Calculated properties

Hf2NbIn (#123), (100) slab, top layer a half layer of Hf, then NbIn / r²SCAN / surface energy: 2.10 J/m2
Ba2VO4 (#139), (100) slab, top layer Ba2VO4, then Ba2VO4 / r²SCAN+U / surface energy: 1.01 J/m2
BaP4Te2 (#62), (101) slab, top layer a half layer of Te, then Ba / r²SCAN+rVV10 / surface energy: 0.41 J/m2
SrAu2 (#74), (011) slab, top layer Au, then SrAu / r²SCAN / surface energy: 0.64 J/m2